Simulation summary

When Sc5KO2 [#187] is calculated with DFT (r2SCAN), the mean atomic volume is 19 Å3/atom.
When WSnCs2N4 [#44] is calculated with r2SCAN+rVV10, the magnetic moment is 0.0 μ_B/atom.